Calculated properties

Within DFT (r2SCAN), Cu incorporated on the Zn sublattice (Cu_{Zn}) in Pt5PdZn2 (#55) (1 in 8) is found to have a N(E) within ~0.4 eV of EF of 0.774 states/eV per atom.

Within BEEF-vdW, K2TlVSe4 (#121) is found to have an electron effective mass of 1.21 m_e.

Tl2InWO3F3 (#146) was studied in rSCAN (remark: doubtful: it includes the strain energy of another functional's geometry), where its energy relative to the composition-weighted average of Tl3WO3F3 and In3WO3F3 in their R3 forms equals -0.992 meV/atom.

Within DFT (r2SCAN), Cd incorporated on the Sc sublattice (Cd_{Sc}) in ScMnAsO (#129) (1 in 8) is found to have a N(E) within ~0.4 eV of EF of 0.443 states/eV per atom, a DOS spin polarization near EF of -4.01 %, a net spin magnetisation per cell of 16.89 Bohr magnetons and a largest local magnetic moment (spin contribution) of 2.448 Bohr magnetons.

Within TM, Sc2RuNi (#225) is found to have a N(E) within ~0.4 eV of EF of 0.449 states/eV per atom.

A (110) slab of CrB-type YGe (#63) (15.8 Å film) was studied in rev-vdW-DF2, where its E_vac − EF equals 2.85 eV.

A neutral Hf vacancy defect (Vac_{Hf}) (5-fold site) in Hf2BN (#63) (32-atom cell) was studied in DFT (r2SCAN), where its mean outward displacement of first-shell atoms from the defect site equals 0.099 Å and its greatest distance moved by any host atom equals 0.125 Å.

Within HSE12, a (100) slab of AgCd2GaS4 (#121) (5.7 Å film) is found to have an electron affinity of 4.19 eV.

Within HSEsol, F substituting for O in RbAgO2 (Pmmm) (1 in 16) is found to have a computed largest energy gap near the Fermi level of 0.929 eV, a computed energy gap between occupied and unoccupied states of 0.929 eV, a net spin magnetisation per cell of 1 Bohr magnetons and a largest local magnetic moment (spin contribution) of 0.211 Bohr magnetons.

Within DFT (PBEsol), a (11-20) slab of LaNiO6I (#149) (5.2 Å film) is found to have a magnetization M of 0.22 μ_B/atom.

A (10-10) slab of ScNiSn (#189) (12.3 Å film) was studied in r2SCAN+rVV10, where its E_vac − EF equals 3.80 eV.

Within DFT (r2SCAN), a (11-20) slab of Ba2CdZnO2S2 (#156) (4.1 Å film) is found to have a specific surface energy of 0.49 J/m2.

Within hybrid DFT (HSE06), Pb incorporated on the Si sublattice (Pb_{Si}) (site 2 of 2) in kyanite (Al2SiO5) (1 in 4) is found to have a computed largest energy gap near the Fermi level of 4.544 eV and a computed energy gap between occupied and unoccupied states of 4.544 eV. Experimentally, undoped Al2SiO5 (kyanite, P-1) has a band gap of 9.4 eV (300 K, normal-incidence specular reflectance).

Sc2TiSnN (#123) was studied in SevenNet-l3i5 (machine-learned potential), where its compression modulus equals 106 GPa.

Within DFT (r2SCAN), a (110) slab of Zr2Co3Si4 (#64) (4.8 Å film) is found to have an average nearest-neighbor distance ⟨dNN⟩ of 2.326 Å, a film thickness t from the outermost nuclear positions of 3.963 Å and a shortest interatomic distance of 2.182 Å.

Within r2SCAN+rVV10, a neutral Al vacancy in CrFe2Al (P4/mmm) (32-atom cell) (remark: doubtful: the cells may be in different spin or electronic states, so their differences needn't come from the stated change) is found to have a N(E) within ~0.4 eV of EF of 0.832 states/eV per atom, a DOS spin polarization near EF of -8.88 %, a net spin magnetisation per cell of 2.623 Bohr magnetons and a largest local magnetic moment (spin contribution) of 2.271 Bohr magnetons.

Within DFT (PBEsol), Hf incorporated on the Sc sublattice (Hf_{Sc}) in Sc2TiRh5B2 (#127) (1 in 8) is found to have a substitution energy E_sub of 0.27 eV.

A (100) slab of PdCu8 (#139) (3.8 Å film) was studied in hybrid DFT (HSE06) (remark: doubtful: it includes the strain energy of another functional's geometry), where its specific surface energy equals 1.47 J/m2.

Mg incorporated on the Fe sublattice (Mg_{Fe}) in RbFeS2 (#71) (1 in 8) was studied in DFT (r2SCAN), where its substitution energy E_sub equals -0.14 eV.

Within hybrid DFT (HSE06), V2Ru (#164) is found to have a N(E) within ~0.2 eV of EF of 0.529 states/eV per atom and an average vF of 5.412 10⁵ m/s.

Within DFT (PBEsol), CoAg3Al3 (#160) is found to have a N(E) within ~0.4 eV of EF of 0.530 states/eV per atom, a DOS spin polarization near EF of -28.11 % and a largest local magnetic moment (spin contribution) of 0.990 Bohr magnetons.

Mo incorporated on the Ta sublattice (Mo_{Ta}) in TaRuPt2 (#123) (1 in 8) was studied in rVV10 (remark: doubtful: it includes the strain energy of another functional's geometry), where its substitution energy E_sub equals 1.80 eV.

Within DFT (PBEsol), a (110) slab of Zr2MoRh (#225) (4.6 Å film) (remark: doubtful: the average over energy may be far from the value at the Fermi level itself, and can even change the other way) is found to have a N(E) within ~0.2 eV of EF of 1.028 states/eV per atom.

pyrochlore Sc2Si2O7 (Fd-3m) was studied in SevenNet-0 (machine-learned potential), where its isotropic aggregate VP equals 10.17 km/s, its polycrystalline transverse sound velocity equals 5.818 km/s and its Debye temperature (elastic) equals 913.4 K.